Calculated properties

crystal  symmetry  case  functional  ionization potential [eV]
YAB (YAl3(BO3)4)  -  (10-11) slab, O-terminated, with O and B beneath, from the bulk band edges  r²SCAN  7.71
NaY(BH4)4  C2221  (100) surface, ending in half a plane of H over 2 H (out of B2H2), 2 B (out of B2H2), 2 H, half a plane of H and 2 H, from the bulk band edges  r²SCAN  9.37